Si9P4S12 (space group #215), ISPIN = 1
functional: HSE06 hybrid DFT
calculated band gap Eg: 3.96 eV

FrLi2Al6Sb3Te6 (space group #115)
functional: HSE06 hybrid DFT
calculated band gap Eg: 1.77 eV

La3AgSb2Te2 (space group #9)
functional: HSE06 hybrid DFT
calculated band gap Eg: 0.45 eV

Bi2Sb4O13 (space group #15)
functional: HSE06 hybrid DFT
calculated band gap Eg: 1.84 eV

Hg2SO4 (space group P2/c)
functional: GW (G₀W₀@r2SCAN)
calculated band gap Eg: 4.05 eV

NaZr4(CN2)2N4 (space group #187)
functional: r2SCAN meta-GGA
calculated band gap Eg: 0.00 eV

PtAsP (space group #198)
functional: HSE06 hybrid DFT
calculated band gap Eg: 1.12 eV

NaSi2N3 (space group #44)
functional: r2SCAN+rVV10
calculated band gap Eg: 3.38 eV

FeSi14H12 (space group P3)
functional: HSE06 hybrid DFT
calculated band gap Eg: 2.06 eV

Cd2Sb4SiBr8 (space group #156)
functional: HSE06 hybrid DFT
calculated band gap Eg: 1.42 eV

Cs5BC5 (space group C2221)
functional: r2SCAN+rVV10
calculated band gap Eg: 0.00 eV

Cs6RbSiAs7S15 (space group #1)
functional: r2SCAN+rVV10
calculated band gap Eg: 2.11 eV

ZrNbTe8 (space group P4/mcc)
functional: r2SCAN+rVV10
calculated band gap Eg: 0.00 eV

stannite Cu2ZnSiTe4 (space group I-42m)
functional: HSEsol
calculated band gap Eg: 1.08 eV
observed: band gap = 1.47 eV (tetragonal)

Li2ZnSi (space group P63/mmc)
functional: r2SCAN meta-GGA
calculated band gap Eg: 0.00 eV

CaZn7Co15GaS32 (space group R3m)
functional: HSE06 hybrid DFT
calculated band gap Eg: 1.39 eV